DFT results

## CsMg2Cd2As3 [Pmmm], neutral As vacancy (4-fold site), 32-atom cell
vdW-DF3-opt1 results
calculated largest energy gap near the Fermi level: 0.478 eV
calculated HOMO-LUMO gap: 0.000 eV

## orthorhombic CrIr₂ (001) surface [#63], d_slab = 8.5 Å
HSE12 results
calculated band-gap energy: 0.00 eV